DFT results

| Crystal | Symmetry | Theory | me* [mₑ] |
|---|---|---|---|
| Cu2MnGeTe2S2 | Fmm2 | r2SCAN | 0.53 |
| As1 Ca2 Cl3 Yb1 | No. 123 | r2SCAN+rVV10 | 0.38 |
| SrRuO3 | C2/m | r2SCAN | 3.30 |
| CHKN4O | No. 14 | r2SCAN+rVV10 | 4.30 |
| In2 N4 Sr3 | No. 15 | r2SCAN | 0.20 |
| K6 O1 Te2 | No. 164 | r2SCAN+rVV10 | 0.35 |
| Ra2CmO4 | No. 55 | r2SCAN | 3.30 |
| CdTa(BF4)F6 | P21/c | r2SCAN | 34.00 |
| K3Er2YS6 | C2/m | r2SCAN+rVV10 | 0.55 |
| F6 In1 Ni1 Tl1 | No. 149 | r2SCAN+U | 0.61 |
| Ge1 Na2 S4 Sr1 | No. 161 | r2SCAN | 1.40 |
| Cd2 La1 Li1 O4 | No. 63 | r2SCAN | 0.32 |